First-principles data

zinc-blende boron phosphide in F-43m, +2.25% biaxial strain in the (001) plane, other dimensions held | HSE06 | calculated band gap 1.75 eV; vs measured: unstrained BP (zincblende, F-43m): band gap 2.1 eV (300 K)